DFT results

Within hybrid DFT (HSE06), tetragonal Cs₂Li₈Se₃S₂ (I4/mmm) is found to have a formation energy of -1.3 eV per atom. Within DFT (r2SCAN), cubic Rh₂ZnGe (Fm3̄m) is found to have a formation energy of -0.5 eV per atom. Within DFT (r2SCAN), the (111) surface of Mg2Ni3Pt (Cmcm) is found to have a surface energy of 1.7 J/m². hexagonal LiLa₃GeS₇ (P6₃) was studied in r2SCAN+rVV10, where its formation energy equals -2.0 eV per atom.